| compound | space group | theory | result |
|---|---|---|---|
| K3NaPd2Te4 | Pmm2 | HSE | calculated VBM–CBM gap 0.72 eV |
| Fe2KAs2 | I4/mmm, tetragonal | r²SCAN | shear modulus G 22.7 GPa; modulus of elasticity 56.3 GPa |